Simulation summary

[BEEF-vdW on rev-vdW-DF2 geometries] bare Co(0001), ordered monolayer of the carboxylic acid C5H10O2 (R-COOH → RCOO* + ½ H2, R = butyl), 4.76 molecules per nm², 1 per cell (remark: not checked against measurements; uncertain by about 0.2 μB): change in the ferromagnetic slab's spin moment on coating = 0.0 μB per molecule